Calculated properties

low cristobalite (SiO2), (001)-oriented surface, d_slab = 5.3 Å by DFT (r2SCAN) → E_vac − E_VBM 8.23 eV; vs experimental value: SiO2 (amorphous): ionisation energy 9.4 eV
InS in P63/mmc, free-standing 2D crystal, 1 monolayer by revPBE+D3(BJ) → conduction band minimum below the vacuum level 4.41 eV
Li2TaNbO6 in R3 by GW (G0W0@PBE) → calculated band gap 5.11 eV
zinc blende AlAs in F-43m, (110)-oriented surface, d_slab = 8.1 Å by DFT-PBE → surface energy 0.70 J m⁻²
In in I4/mmm by DFT-PBE → product of resistivity and electron mean free path along the c direction 7.880 10⁻¹⁶ Ω m²
ZrTi2VSi4 in Pmmm by DFT-PBE → average volume per atom 15.1 Å^3/atom
InSbTe3 in R3m, free-standing 2D crystal, 3 ML by PBE+D3(BJ) → mean nearest-neighbour distance 2.981 Å, thickness t measured between outermost atomic centres 26.75 Å, mean interlayer spacing ⟨d⟩ 9.818 Å
AgNiIn in I4mm, (100)-oriented surface, d_slab = 7.9 Å by RPBE → density of states within about 0.2 eV of the Fermi energy 0.626 states/eV per atom
Sr3Zn4Sb4 in C2/m, neutral Sb vacancy (6-fold site), 33-atom cell by DFT-PBEsol → average outward relaxation of the first-neighbor shell around the defect -0.661 Å, maximum displacement of a host atom from its unrelaxed position 1.850 Å
LaYAl2O6 in R32, Hf substituting for Y, 1 in 4 by DFT-PBEsol → unit-cell parameter a 5.292 Å, cell length c 12.88 Å, ⟨dNN⟩ (dopant site, 3-fold coordination) 2.144 Å, atomic volume change ΔΩ/Ω0 -0.478 %
Ni3O4 in Fd-3m by DFT-PBE → density of states within about 0.4 eV of the Fermi energy 0.695 states/eV per atom
SbTaSe4 in Cm, free-standing 2D crystal, 2 ML by PBE+D3(BJ) → work function Φ 5.37 eV
Li2AgBr3 in C2/m, (010) surface, 18.0 Å film by MACE-MPA-0 (machine-learned potential) → surface energy 0.21 J m⁻²
In2Ga4Se3Te2S, free-standing 2D crystal by HSE06@PBE (remark: doubtful) → conduction band minimum below the vacuum level 3.42 eV
AlB2-type ScB2 in P6/mmm, (10-11) surface, 10.7 Å film by BLYP → work function Φ 3.17 eV; vs experimental value: ScB2 (P6/mmm): work function 2.9 eV (Richardson constant 4.6 A/cm2K2)
spinel MgAl2S4 by PET-OMAD-S (machine-learned potential) → enthalpy of formation -1.23 eV/atom
GeO2 in C2/m, (001) surface, 12.8 Å film by r2SCAN+D3(BJ) → E_vac − E_VBM 7.81 eV
ScAlO3 in R3c, neutral Al-on-Sc antisite, 40-atom cell, from the pure elements by PBE+D2 (remark: doubtful: it includes the strain energy of another functional's geometry) → defect formation enthalpy ΔHf 1.54 eV
MnGe in P213 by SevenNet-l3i5 (machine-learned potential) → average volume per atom 13.5 Å^3/atom
GaAl2P2As in Imm2, (010)-oriented surface, d_slab = 7.8 Å by DFT (LDA) → calculated smallest valence-to-conduction band gap at the same k-point 1.639 eV
LiFeP in P4/nmm, (100)-oriented surface, d_slab = 7.3 Å by DFT-PBE (remark: doubtful) → surface energy 1.66 J m⁻²
CoIr2 in P-3m1, (0001)-oriented surface, d_slab = 19.1 Å by DFT-PBEsol (remark: doubtful) → magnetization M 0.54 μB/atom
ordered Cd0.5Zn0.5S in P3m1, (11-20)-oriented surface, d_slab = 5.9 Å by DFT-PBEsol → E_vac − E_VBM 6.14 eV
Sc4InGa3N8 in P2/m by DFT (r2SCAN) → average volume per atom 11.0 Å^3/atom